Computed values

ωB97X-D3(BJ) run on gas-phase reaction Hf(CH3)2Cp2 + SiH3OSiOSiH3 → Hf(Si(CH3)(OSiH3)2)(CH3)Cp2, second reactant: a molecular model of a twofold Si, which is a silylene; surface modeled: silica finished: Hirshfeld charge on Hf in the product = 0.44 e, partial charge on the reaction-site silicon of the product (Hirshfeld) = 0.30 e